Computed values

crystal	system	theory	density of states within about 0.4 eV of the Fermi energy [states/eV per atom]
3R-lithium titanium disulfide	neutral Ti vacancy, 52-site supercell	mTASK	0.398